DFT results

* aluminum arsenide (AlAs) (space group F-43m, #216), aluminum recoil atom, 144-atom simulation box at 0 K, 4 bonded As neighbours, impulse along [0.34 0.92 -1] at 49° to the direction towards one of them, Al atom 3.9 Å forward along the recoil axis and 1.0 Å off it: r2SCAN molecular dynamics (remark: not checked against measurements) threshold displacement energy (for any lasting damage) 9.52 eV, threshold displacement energy (for a Frenkel pair, not necessarily of the struck atom) 9.52 eV
* the reaction H2O* → OH* + H* on Mo(110) precovered with 5.3 Cl per nm², 1.12 nm² cell: harmonic transition-state theory on RPBE//rev-vdW-DF2 log10 of the forward rate constant in s⁻¹ (200 °C) 5.1, log10 of the forward rate constant in s⁻¹ (300 °C) 6.5, log10 of the forward rate constant in s⁻¹ (400 °C) 7.4, log10 of the backward rate constant in s⁻¹ (300 °C, per site at unit coverages) -1.5